Simulation summary

| Formula | Symmetry | Case | Functional | Remark | Result |
|---|---|---|---|---|---|
| ordered Mg0.5Cd0.5S0.5Te0.5 | I2_12_12_1, #24 | As_S defect, 1 in 8 | DFT (PBEsol) | - | theoretical maximum gap around the Fermi energy 0.863 eV; theoretical HOMO-LUMO gap 0.044 eV |
| (010)-oriented CoTiRhSe4 surface | Cm, #8 | 8.7 Å film | r2SCAN meta-GGA | - | total magnetic moment per atom 0.29 μ_B/atom |
| (001)-oriented YScGa surface | Pnma, #62 | 8.2 Å film | DFT (PBEsol) | - | surface formation energy 1.27 J/m2 |
| WGeSi | I4mm, #107 | V_W^{0} defect (next to 5 Ge and 5 Si), 36-atom cell | DFT (PBEsol) | doubtful: it relaxed to a cell whose proportions differ from the given one's by over 8% | electronic density of states near the Fermi level (within about 0.4 eV) 0.234 states/eV per atom |